DFT results

Calculations on a Cl atom (bonded to Ta, and to Rh of the surface; one of 2 alike) of intact adsorbed TaCl5 on uncovered (111) face of rhodium (surface coverage 1.01 nm⁻²) with PBEsol ΔSCF on r2SCAN+rVV10 geometries (remark: not checked against measurements) yield a core-level Cl 2p3/2 binding-energy shift (relative to Cl bonded to Ta in gaseous TaCl5, 2.32 Å from its heavy neighbour, after adding the adsorbate-free surface's work function) of -1.46 eV.
With HSE06 ΔSCF on r2SCAN+rVV10 geometries, we obtain for a Cl atom (in CH3AlCl; bonded to Al; accepting 3 H bonds from N) of the adsorbed product of the step N-H* + AlMe2Cl → N-AlMeCl* + CH4 on AlN (10-10) face with all top aluminum sites singly occupied by NH2 and all top nitrogen sites singly occupied by hydrogen (surface coverage 1.08 nm⁻²) (remark: not checked against measurements; the product may have lower forms) a core-level Cl 2p3/2 binding-energy shift (relative to Cl bonded to Al in gaseous AlMe2Cl) of -2.09 eV.
Calculations on a Cl atom (in Cl4W; bonded to W, and to Ru of the surface; one of 3 alike) of the adsorbed product of the step WCl5 → WCl4* + Cl* on bare Ru(0001) (coverage 0.99 per nm²) with PBEsol ΔSCF on r2SCAN+rVV10 geometries (remark: not checked against measurements; the product may have lower forms) yield a core-level Cl 2p3/2 binding-energy shift (relative to Cl bonded to H in gaseous HCl, after adding the adsorbate-free surface's work function) of -3.27 eV.
Calculations on a Cl atom (in Cl3Ti; bonded to Ti) of the adsorbed product of the step TiCl4 → TiCl3* + Cl* on Mo(110) slab with a p(2×1) array of O adatoms in threefold-coordinated hollows (½ monolayer) (surface coverage 0.89 nm⁻²) with PBEsol ΔSCF on r2SCAN+rVV10 geometries (remark: not checked against measurements; the product may have lower forms) yield a core-level Cl 2p3/2 binding-energy shift (relative to Cl bonded to Ti in gaseous TiCl4, after adding the adsorbate-free surface's work function) of -2.50 eV.
Calculations on a Cl atom (bonded to Al and 2 Ru of the surface; one of 2 alike) of reacted InCl3 (split into ClIn (on Ru) and 2 × Cl (on Al and Ru)) on clean RuAl(110) (surface coverage 1.00 nm⁻²) with r2SCAN ΔSCF on r2SCAN+rVV10 geometries (remark: not checked against measurements; other products may be lower) yield a core-level Cl 2p3/2 binding-energy shift (relative to Cl bonded to In in gaseous InCl3, after adding the adsorbate-free surface's work function) of -2.37 eV, an initial-state part of the Cl 2p3/2 shift (relative to Cl bonded to In in gaseous InCl3, after adding the adsorbate-free surface's work function) of 0.55 eV and a final-state (screening) part of the Cl 2p3/2 shift (relative to Cl bonded to In in gaseous InCl3, after adding the adsorbate-free surface's work function) of -2.92 eV.
Calculations on a Cl atom (bonded to 3 W of the surface) of reacted SiMe3Cl (split into C3H9Si (on W) and Cl (on W)) on bare W(110) (coverage 0.88 per nm²) with r2SCAN ΔSCF on r2SCAN+rVV10 geometries (remark: not checked against measurements; other products may be lower) yield a core-level Cl 2p3/2 binding-energy shift (relative to Cl bonded to Si in gaseous SiMe3Cl, after adding the adsorbate-free surface's work function) of -0.78 eV, an initial-state part of the Cl 2p3/2 shift (relative to Cl bonded to Si in gaseous SiMe3Cl, after adding the adsorbate-free surface's work function) of 2.49 eV and a final-state (screening) part of the Cl 2p3/2 shift (relative to Cl bonded to Si in gaseous SiMe3Cl, after adding the adsorbate-free surface's work function) of -3.27 eV.
Calculations on a Cl atom (bonded to Zr, and to 2 Ni of the surface) of intact adsorbed ZrCl4 on clean (010)-oriented NiSi surface (Pnma convention, b shorter than a and c) (surface coverage 0.89 nm⁻²) with RPBE ΔSCF on r2SCAN+rVV10 geometries (remark: not checked against measurements; the thin slab distorts; the surface is metastable, as it has a lower form; a bond of the surface opens) yield a core-level Cl 2p3/2 binding-energy shift (relative to Cl bonded to Zr in gaseous ZrCl4, after adding the adsorbate-free surface's work function) of -2.13 eV.
Calculations on a Cl atom (bonded to Si; accepting 2 H bonds from N; one of 2 alike) of intact adsorbed SiCl4 on amorphous Si3N4 with NH2 and NH surface densities of 4.3 and 4.3 nm⁻², respectively (surface coverage 0.86 nm⁻²) with HSE06 ΔSCF on r2SCAN+rVV10 geometries (remark: not checked against measurements; one small patch, and a learned potential made the glass; the surface is metastable, as it has a lower form; a bond of the surface opens) yield a core-level Cl 2p3/2 binding-energy shift (relative to Cl bonded to Si in gaseous SiCl4) of -4.79 eV.
With HSE06 ΔSCF on r2SCAN+rVV10 geometries, we obtain for a Cl atom (bonded to Si of the surface) of reacted SiCl4 (split into Cl3Si (on O) and Cl (on Si)) on dehydrated a-SiO2 (strained, exposed Si sites, 1.4 free OH nm⁻²) (surface coverage 0.69 nm⁻²) (remark: not checked against measurements; one small patch, and a learned potential made the glass; the surface is metastable, as it has a lower form; other products may be lower) a core-level Cl 2p3/2 binding-energy shift (relative to Cl bonded to Si in gaseous SiCl4) of -0.73 eV.
With HSE06 ΔSCF on r2SCAN+rVV10 geometries, we obtain for a Cl atom (bonded to Ga of the surface) of reacted Si2Cl6 (split into Cl5Si2 (on O) and Cl (on Ga)) on amorphous InGaZnO4 surface with OH at an areal density of 6.9 nm⁻² (surface coverage 0.86 nm⁻²) (remark: not checked against measurements; one small patch, and a learned potential made the glass; the surface is metastable, as it has a lower form; other products may be lower) a core-level Cl 2p3/2 binding-energy shift (relative to Cl bonded to Si in gaseous Si2Cl6) of -2.92 eV.
With RPBE ΔSCF on r2SCAN+rVV10 geometries, we obtain for a Cl atom (bonded to P; one of 3 alike) of intact adsorbed PCl3 on bare Cu(111) (coverage 1.14 per nm²) (remark: not checked against measurements; at best metastable, as a reacted form is lower) a core-level Cl 2p3/2 binding-energy shift (relative to Cl bonded to P in gaseous PCl3, after adding the adsorbate-free surface's work function) of -2.44 eV.
With PBEsol ΔSCF on r2SCAN+rVV10 geometries, we obtain for a Cl atom (bonded to Si) of intact adsorbed SiHCl3 on bare TiSi2 (001) substrate (C54 phase) (surface coverage 0.64 nm⁻²) (remark: not checked against measurements; the thin slab distorts; the surface is metastable, as it has a lower form; at best metastable, as a reacted form is lower; a charge-transfer final state, so the main line may lie higher) a core-level Cl 2p3/2 binding-energy shift (relative to Cl bonded to Si in gaseous SiHCl3, after adding the adsorbate-free surface's work function) of -1.78 eV.
Calculations on a Cl atom (bonded to B, and to Si of the surface; one of 3 alike) of intact adsorbed BCl3 on bare CoSi2(111) slab whose topmost trilayer is Si–Co–Si (surface coverage 0.91 nm⁻²) with RPBE ΔSCF on r2SCAN+rVV10 geometries (remark: not checked against measurements; at best metastable, as a reacted form is lower) yield a core-level Cl 2p3/2 binding-energy shift (relative to Cl bonded to B in gaseous BCl3, after adding the adsorbate-free surface's work function) of -2.34 eV.
Calculations on a Cl atom (bonded to Ga of the surface) of reacted BCl3 (split into BCl2 (on N) and Cl (on Ga)) on clean GaN(10-10) (surface coverage 1.01 nm⁻²) with r2SCAN ΔSCF on r2SCAN+rVV10 geometries (remark: not checked against measurements; other products may be lower) yield a core-level Cl 2p3/2 binding-energy shift (relative to Cl bonded to B in gaseous BCl3) of -4.00 eV, an initial-state part of the Cl 2p3/2 shift (relative to Cl bonded to B in gaseous BCl3) of -2.18 eV and a final-state (screening) part of the Cl 2p3/2 shift (relative to Cl bonded to B in gaseous BCl3) of -1.82 eV.
With PBEsol ΔSCF on r2SCAN+rVV10 geometries, we obtain for a Cl atom (bonded to Si, and to Ir of the surface) of intact adsorbed SiMe3Cl on uncovered (111) face of iridium (surface coverage 0.98 nm⁻²) (remark: not checked against measurements; at best metastable, as a reacted form is lower) a core-level Cl 2p3/2 binding-energy shift (relative to Cl bonded to Si in gaseous SiMe3Cl, after adding the adsorbate-free surface's work function) of -0.47 eV.
With r2SCAN ΔSCF on r2SCAN+rVV10 geometries, we obtain for a Cl atom (bonded to Si, and to Mg of the surface) of intact adsorbed SiMe3Cl on bare MgO(100) (coverage 0.71 per nm²) (remark: not checked against measurements; at best metastable, as a reacted form is lower) a core-level Cl 2p3/2 binding-energy shift (relative to Cl bonded to Si in gaseous SiMe3Cl) of -0.45 eV, an initial-state part of the Cl 2p3/2 shift (relative to Cl bonded to Si in gaseous SiMe3Cl) of 0.53 eV and a final-state (screening) part of the Cl 2p3/2 shift (relative to Cl bonded to Si in gaseous SiMe3Cl) of -0.98 eV.
With PBEsol ΔSCF on r2SCAN+rVV10 geometries, we obtain for a Cl atom (in Cl2HSi; bonded to Si, and to Ta of the surface; one of 2 alike) of reacted SiHCl3 (split into Cl2HSi (on Ta) and Cl (on Ta)) on bare, distorted (100) surface of cubic TaN (surface coverage 0.65 nm⁻²) (remark: not checked against measurements; the thin slab distorts; the surface is metastable, as it has a lower form; the slab is probably too thin, so it may be 0.4 eV off; other products may be lower) a core-level Cl 2p3/2 binding-energy shift (relative to Cl bonded to Si in gaseous SiHCl3, after adding the adsorbate-free surface's work function) of -2.89 eV.
Calculations on a Cl atom (bonded to Al of the surface) of reacted HCl (split into Cl (on Al) and H (on Al)) on uncovered (111) face of aluminum (surface coverage 0.91 nm⁻²) with PBEsol ΔSCF on r2SCAN+rVV10 geometries (remark: not checked against measurements; other products may be lower) yield a core-level Cl 2p3/2 binding-energy shift (relative to Cl bonded to H in gaseous HCl, after adding the adsorbate-free surface's work function) of -5.12 eV.
With PBEsol ΔSCF on r2SCAN+rVV10 geometries, we obtain for a Cl atom (bonded to In of the surface) of reacted HCl (split into Cl (on In) and H (on P)) on clean InP(110) (surface coverage 0.68 nm⁻²) (remark: not checked against measurements; other products may be lower) a core-level Cl 2p3/2 binding-energy shift (relative to Cl bonded to H in gaseous HCl) of -4.95 eV.
With RPBE ΔSCF on r2SCAN+rVV10 geometries, we obtain for a Cl atom (in Cl2Hf; bonded to Hf, and to Ti of the surface; one of 2 alike) of the adsorbed product of the step HfCl3* → HfCl2* + Cl* (earlier: HfCl4 dissociates at its bond to Cl) on clean TiN(100) (surface coverage 0.86 nm⁻²) (remark: not checked against measurements; the product may have lower forms) a core-level Cl 2p3/2 binding-energy shift (relative to Cl bonded to Hf in gaseous HfCl4, after adding the adsorbate-free surface's work function) of -3.81 eV.
Calculations on a Cl atom (bonded to Ti of the surface; one of 2 alike) of the adsorbed product of the step HfCl3* → HfCl2* + Cl* (earlier: HfCl4 dissociates at its bond to Cl) on clean anatase TiO2(101) (surface coverage 0.86 nm⁻²) with PBEsol ΔSCF on r2SCAN+rVV10 geometries (remark: not checked against measurements; the product may have lower forms) yield a core-level Cl 2p3/2 binding-energy shift (relative to Cl bonded to Hf in gaseous HfCl4) of -2.99 eV.
Calculations on a Cl atom (in Cl3Hf; bonded to Hf) of the adsorbed product of the step HfCl4 → HfCl3* + Cl* on bare α-Al2O3(0001) (coverage 0.73 per nm²) with HSE06 ΔSCF on r2SCAN+rVV10 geometries (remark: not checked against measurements; the product may have lower forms) yield a core-level Cl 2p3/2 binding-energy shift (relative to Cl bonded to Hf in gaseous HfCl4) of -2.73 eV.
Calculations on a Cl atom (bonded to Si of the surface) of reacted Si2Cl6 (split into Cl5Si2 (on Si) and Cl (on Si)) on clean (100) surface of silicon with p(2×2) ordering of buckled dimers (surface coverage 0.85 nm⁻²) with HSE06 ΔSCF on r2SCAN+rVV10 geometries (remark: not checked against measurements; other products may be lower) yield a core-level Cl 2p3/2 binding-energy shift (relative to Cl bonded to Si in gaseous Si2Cl6) of -2.50 eV.
Calculations on a Cl atom (in ClMoO2; bonded to Mo, and to Ga of the surface) of the adsorbed product of the step MoO2Cl2 → MoO2Cl* + Cl* on bare (010)-oriented β-Ga2O3 surface (surface coverage 0.73 nm⁻²) with PBEsol ΔSCF on r2SCAN+rVV10 geometries (remark: not checked against measurements; the surface is metastable, as it has a lower form; the product may have lower forms) yield a core-level Cl 2p3/2 binding-energy shift (relative to Cl bonded to Mo in gaseous MoO2Cl2) of -1.47 eV.